{"formula": "Ru4CoNi5", "sg": "P2/m, #10", "xc": "PBEsol", "alloy formation enthalpy from the R-3m parent compounds Ru2Co3 and Ru2Ni3 [meV/atom]": 2.747, "Voigt-Reuss-Hill Poisson ratio ν_VRH": 0.298, "longitudinal wave velocity of the polycrystalline aggregate [km/s]": 6.300, "polycrystalline transverse sound velocity [km/s]": 3.381, "elastic Debye temperature θD [K]": 493.0}